Simulation summary

1. the gas-phase reaction Zn(C2H5)(acac) → Zn(C2H5) + acac, acac: acetylacetonate: RPBE//PBE0-D3(BJ) (remark: not checked against measurements) heat of reaction, ΔH, at 298 K 331.6 kJ/mol
2. the gas-phase silylation In(CH3)3 + SiHCl3 → In(SiCl3)(CH3)2 + CH4: PBE0-D3(BJ)//ωB97X-D3(BJ) (remark: not checked against measurements) reaction enthalpy ΔH$_r$ (298 K) -68.5 kJ/mol
3. gas-phase reaction W(NEt2)6 + NH3 → W(NH2)(NEt2)5 + HNEt2: ωB97M-V//PBE0-D3(BJ) (remark: not checked against measurements) ΔrH(298 K) -24.1 kJ/mol, reaction Gibbs free energy at 298 K and 1 bar -44 kJ/mol, reaction Gibbs free energy at 500 K and 1 bar -57 kJ/mol, reaction Gibbs free energy at 700 K and 1 bar -71 kJ/mol
4. gas-phase reaction Pt(MeCp)(CH3)3 → Pt(CH3)3 + MeCp: r²SCAN-D4//PBE0-D3(BJ) (remark: not checked against measurements) heat of reaction, ΔH, at 298 K 275.9 kJ/mol
5. gas-phase reaction Ni(tmeda)Cl2 → NiCl2 + tmeda, tmeda: tetramethylethylenediamine: ωB97M(2)//PBE0-D3(BJ) (remark: not checked against measurements) heat of reaction, ΔH, at 298 K 241.2 kJ/mol
6. gas-phase reaction Cu(NEt2) → Cu(NHEt) + C2H4: r²SCAN-D4//PBE0-D3(BJ) (remark: not checked against measurements) ΔrH(298 K) 88.6 kJ/mol
7. gas-phase abstraction reaction of Ga(C$_2$H$_5$)$_3$ with OH to give Ga(CH$_3$CH)(C$_2$H$_5$)$_2$ and H$_2$O: r²SCAN-D4//ωB97X-D3(BJ) reaction enthalpy ΔH$_r$ (298 K) -107.1 kJ/mol
8. the gas-phase oxygen transfer Ru(dmbd)(CO)2 + N2O → RuO(dmbd)(CO)2 + N2, dmbd: 2,3-dimethylbutadiene: r²SCAN-D4//ωB97X-D3(BJ) (remark: the same calculation in ωB97M-V missed its lab check on transition metals' reaction enthalpies) reaction enthalpy ΔH$_r$ (298 K) -96.3 kJ/mol
9. bimolecular gas-phase abstraction step H + Al(CH$_3$)$_2$Cl → Al(CH$_2$)(CH$_3$)Cl + H$_2$: PBE0-D3(BJ)//ωB97X-D3(BJ) reaction enthalpy ΔH$_r$ (298 K) -12.9 kJ/mol
10. protonolysis reaction ScCl$_3$ + CH$_3$CH(CH$_3$)OH → Sc(CH$_3$CH(CH$_3$)O)Cl$_2$ + HCl in the gas phase: r²SCAN-D4//ωB97X-D3(BJ) (remark: the same calculation in ωB97M-V missed its lab check on transition metals' reaction enthalpies) reaction enthalpy ΔH$_r$ (298 K) 9.0 kJ/mol
11. gas-phase reaction SiH3N(CH3)2 → HN(CH3)2 + SiH2: PBE0-D3(BJ) (remark: not checked against measurements) heat of reaction, ΔH, at 298 K 280.6 kJ/mol, entropy change of the reaction at 298 K and 1 bar 152 J/(mol K)
12. gas-phase reaction ZnCl(O2CH) → ZnHCl + CO2: ωB97M-V//PBE0-D3(BJ) in PySCF (remark: not checked against measurements) ΔrH(298 K) 58.9 kJ/mol